Calculated properties

r²SCAN on HSE06 geometries gives Si incorporated on the As sublattice neighboring an As vacancy in ZB AsGa (charge -1, spin 1/2, about C1 symmetry, nucleus: Si with 4 Ga at 2.35 to 2.41 Å, part of the defect, 4.6 Å from the atom with the most spin) (remark: this charge is never the stable one; the isotropic part lacks core polarization) a Fermi-contact hyperfine coupling a for silicon-29 of -0.09 MHz and an axial component b of the ²⁹Si hyperfine tensor (A∥ = a + 2b) of -0.46 MHz.
HSE06 on r²SCAN geometries gives an In atom (bonded to 4 O and 1 H; to 5 O without the defect; 2.39 Å from the defect) at an O vacancy holding two H (charge +2; as one H on metal and a hydroxyl; the missing O was bonded to 4 In; nearest metals In at 2.0 Å, In at 2.3 Å, In at 2.4 Å, In at 2.9 Å and In at 4.0 Å) in In₂O₃ with an amorphous structure (remark: such values missed their lab check, which had only other elements; a learned potential made the glass) a ¹¹⁵In quadrupolar coupling constant C_Q of -190 MHz.
ωB97M-V/SMD//B3LYP-D4 predicts that Zn-Se bond breaking by H₃PO₄(aq) in ZnSe modeled as a Zn(OH)(H₂O)₂-SeH cluster (3 added explicit waters, c(etchant) = 1 mol/L, via initial addition of the new group to the metal) (remark: this method missed its lab check; the metal has fewer neighbors than in many solids, so may react far more easily than its film; the metal may hold too few waters; ωB97M-V's barriers on metals are below measured ones) has a contribution of the gas-phase electronic energy to Δ‡G at T = 25 °C of 67.6 kJ/mol, a solvation part of ΔG_act (continuum model, T = 25 °C) of -15.9 kJ/mol, a ΔZPE‡ at 25 °C of -4.2 kJ/mol, a thermal enthalpy component of the free energy barrier at 25 °C of 0.5 kJ/mol and a −TΔS contribution to ΔG‡ at 25 °C of -0.9 kJ/mol.
binary-encounter-Bethe (BEB) theory on G0W0 levels//ωB97X-D3(BJ) predicts that gaseous GeMe3(NiPr2) (name: (diisopropylamino)trimethylgermane) (remark: not checked against measurements) has a total electron impact ionisation cross-section at 8 eV of 0.0542 Å², a total electron impact ionisation cross-section at 10 eV of 0.444 Å², a total electron impact ionisation cross-section at 12 eV of 1.36 Å², a total electron impact ionisation cross-section at 15 eV of 4.71 Å², a total electron impact ionisation cross-section at 20 eV of 12.6 Å² and a total electron impact ionisation cross-section at 30 eV of 23.8 Å².
harmonic transition-state theory on rev-vdW-DF2 gives SiH₂Cl₂* → SiH₂Cl* + Cl* on Co/Si-terminated CoSi(100) with 4.3 preadsorbed PF₃ per nm² (simulation cell of 1.17 nm² in the surface plane) (remark: this method missed its lab check on clean surfaces' barriers; the barrier may be too low, as DFT didn't follow the whole path) a log10 of the rate constant of the forward reaction in s⁻¹ at 200 °C of 4.4, a log10 of the rate constant of the forward reaction in s⁻¹ at 300 °C of 5.9, a log10 of the rate constant of the forward reaction in s⁻¹ at 400 °C of 6.9, a log10 of the site-normalized backward rate constant in s⁻¹ at unit coverages, 300 °C of 3.0 and a common logarithm of the reaction probability per surface collision from the gas phase at 300 °C, layer blocking not included of -4.0.
DFT-r2SCAN predicts that an O atom (bonded to 1 Ga and 2 Zn; 3.27 Å from the defect) at interstitial H (charge +1; as a hydroxyl; nearest metals Zn at 2.4 Å, Zn at 2.5 Å, Zn at 2.5 Å, Zn at 2.6 Å and Zn at 2.8 Å) in amorphous Ga-Zn oxide (Ga:Zn = 1:5) (remark: not checked against measurements; a learned potential made the glass; includes a lasting rearrangement of the glass; without the cell's charged background, about 0.2 eV higher per unit of positive charge; with the core hole its sign may differ) has an initial-state oxygen 1s core-electron binding energy minus its mean value in the film without defects of -0.49 eV and a ΔE_B(O 1s, initial state) with respect to the same site in the defect-free cell of -0.14 eV.
HISS gives Ga-site Fe with added H close to the a-SiO₂/a-InGaZnO₄ interface (z = 2.6 Å into amorphous InGaZnO₄, with z = 0 at interface 1) (remark: one site in one model; a metastable level in HSE06; the glass itself may hold the carrier; includes a wider rearrangement of the stack; not checked against measurements) a thermodynamic charge-state transition energy (+3/+2) measured from the valence band top of amorphous InGaZnO₄ of 0.64 eV and a thermodynamic charge-state transition energy (+2/+1) measured from the valence band top of amorphous InGaZnO₄ of 0.71 eV.
DFT-r2SCAN predicts that an O atom (bonded to 3 Ga at 1.87 to 2.02 Å) in amorphous indium-gallium oxide (1:2 In:Ga) (quenched, defect-free, sample ID 6) (remark: such values missed their lab check; a learned potential made the glass) has a ¹⁷O quadrupole coupling constant (C_Q) of 5.34 MHz and a quadrupole asymmetry parameter η of 0.44.